r2SCAN molecular dynamics run on bare WC(0001), ending in W, recoil ejection of C from the surface, T = 0 K, cell area A = 0.88 nm², E_recoil = 12.58 eV, outward and ⊥ surface, C bound to 6 substrate W atoms, height −1.35 Å relative to the topmost atom, single trajectory finished: upward displacement of the C atom at 33.83 fs = 3.57 Å, upward displacement of the C atom at 40.21 fs = 4.01 Å, upward displacement of the C atom at 49.88 fs = 4.54 Å, upward displacement of the C atom at 62.4 fs = 5.07 Å, upward displacement of the C atom at 74.99 fs = 5.51 Å
r2SCAN molecular dynamics run on clean TiC(100) surface, recoil ejection of C from the surface, individual trajectory of carbon recoiling perpendicularly outward from the very top of the slab, initial kinetic energy 9.722 eV, 5 C–Ti bonds to the surface, 0 K, 0.75 nm² cell finished: upward displacement of the C atom at 49.72 fs = 3.55 Å, upward displacement of the C atom at 64.64 fs = 4.08 Å